Computed values

Au3Ag3Ga2 (P-6m2) by PET-OMat-S (machine-learned potential) (remark: without LO-TO splitting) → highest-frequency Γ mode without LO–TO splitting 154 cm⁻¹
MoN (No. 194) by PBE → electronic density of states at the Fermi level N(EF) 0.364 states/eV per atom
ilmenite-type MgSnO3 (R-3) by MACE-MPA-0 (machine-learned potential) (remark: without LO-TO splitting) → highest-frequency Γ mode without LO–TO splitting 608 cm⁻¹
ordered CuGa0.5Al0.5O2 (No. 164) by vdW-DF-C09 → electron effective mass m* 0.49 m₀
CN3Nb2Ta2 (No. 139), -1.5% isotropic strain within the (001) plane by r2SCAN → εzz (z normal to the (001) plane) 0.612 %
Se4SnZr (No. 82), under biaxial strain of +3% in the (001) plane, other dimensions fixed by HSE06@PBE → calculated minimum direct band gap 2.063 eV
Fe2Ni (I4/mmm) by PBEsol → lattice parameter a 2.438 angstrom, lattice constant c 10.96 angstrom, D_calc 8.689 g/cm^3, mean distance to the closest neighbouring atom 2.438 angstrom
Ti3Sn (Pm-3m) by revPBE → volume per atom 18 Å³/atom